Simulation summary

r²SCAN+U gives cubic TlCr2O4 in Fd-3m, No. 227 a formation energy of -1.82 eV/atom.
PBEsol+DMFT at 600 K gives rhombohedral AlCrO3 in R-3, No. 148 (double counting: following, kelvin: 600) a magnetic ions' share of the states at the poorer edge of the gap by DMFT, taken as 0 if there is no gap or a wide band sets it of 74 %.
r²SCAN+rVV10 predicts that Tl3InCl4 in R3m has a volume of 29.7 Å³/atom.
r2SCAN gives monoclinic ordered Sr0.5Ca0.5SiN2 in Pc, No. 7 a formation energy of -1.40 eV/atom.
r2SCAN gives cubic CaAg6O8 in Fm-3m, No. 225 a volume of 16.2 Å³/atom.
r2SCAN predicts that TiMn4BeGa2 in R-3m has a volume of 13.5 Å³/atom.
r2SCAN gives monoclinic Li3IrO4 in C2/m, No. 12 a largest atomic moment of 0.78 μB, a magnetisation of 0.00 T and a lead of parallel spins over the best other order of -12 meV per magnetic atom.
r2SCAN predicts that monoclinic ordered CrAs0.5P1.5 in Pm, No. 6 has a formation energy of -0.37 eV/atom.